{"formula": "scheelite calcium tungstate", "xc": "DFT-r2SCAN", "formation energy [eV per atom]": -2.88, "experimental value": "formation enthalpy -1641 kJ/mol, or -2.835 eV/atom (tetragonal)"}
{"formula": "BaHgS2", "sg": "#26", "xc": "DFT-HSE06", "calculated band gap [eV]": 1.97}
{"formula": "ordered Ga0.25Al0.75N", "sg": "#6", "xc": "ensemble Monte Carlo (on r2SCAN's valleys corrected by HSE06)", "mean velocity of electrons over their first 50 nm at 300 kV/cm [10⁷ cm/s]": 2.48, "drift velocity of electrons at 300 kV/cm [10⁷ cm/s]": 2.59}
{"formula": "SrPt2Cd4", "sg": "#136", "xc": "r2SCAN+rVV10", "shear modulus [GPa]": 24, "Young's modulus [GPa]": 65}
{"formula": "sphalerite (zinc sulfide)", "xc": "DFT-r2SCAN", "largest coupling of a longitudinal thickness vibration [%]": 0.2, "largest longitudinal piezoelectric strain coefficient [pC/N]": 1.5, "largest longitudinal piezoelectric stress coefficient [C/m²]": 0.15, "largest transverse coefficient e31,f of a clamped film [C/m²]": 0.13, "largest longitudinal piezoelectric voltage coefficient [mV m/N]": 19.3, "largest harvesting figure e31,f²/ε [GPa]": 0.2}
{"formula": "gamma''-NbNi3", "sg": "I4/mmm", "xc": "isotropic Eliashberg theory in r2SCAN", "superconducting temperature by isotropic Eliashberg theory [K]": 0.0}
{"formula": "Zr5Sb3O", "sg": "#193", "xc": "DFT-r2SCAN", "bulk modulus [GPa]": 132}
{"formula": "ScV2O6", "sg": "Cm", "xc": "Boltzmann equation in r2SCAN+U", "share of the lattice thermal conductivity that is tunnelling between modes at 300 K by the Boltzmann equation in r2SCAN+U [%]": 16.00, "mean width of the phonons, as a share of their frequency, at 300 K by the Boltzmann equation in r2SCAN+U [%]": 4.20}
{"formula": "Y2GaS (111) surface", "sg": "#63", "xc": "r2SCAN+rVV10", "surface energy [J/m²]": 1.08}
{"formula": "NaScS2", "sg": "#166", "xc": "DFT-r2SCAN", "lattice thermal conductivity along a at 300 K by the Boltzmann equation in r2SCAN [W/(m K)]": 8.04, "lattice thermal conductivity along b at 300 K by the Boltzmann equation in r2SCAN [W/(m K)]": 8.04, "lattice thermal conductivity along c at 300 K by the Boltzmann equation in r2SCAN [W/(m K)]": 3.25, "free path beyond which half of the heat is carried at 300 K by the Boltzmann equation in r2SCAN [nm]": 13.4, "mean lattice thermal conductivity with one isotope of each element at 300 K by the Boltzmann equation in r2SCAN [W/(m K)]": 6.48, "share of the heat-carrying phonons' scattering that is by four-phonon collisions at 300 K by the Boltzmann equation in r2SCAN [%]": 15.0}
{"formula": "BaZrTe3 (101) surface", "sg": "#62", "xc": "DFT-r2SCAN", "remark": "may be polar", "surface energy [J/m²]": 0.50}
{"formula": "zinc arsenate", "sg": "#14", "xc": "DFT-HSE06", "electronic permittivity": 2.95, "lowest optical vibration at Γ [cm⁻¹]": 53, "highest vibration at Γ, with the longitudinal shift [cm⁻¹]": 939}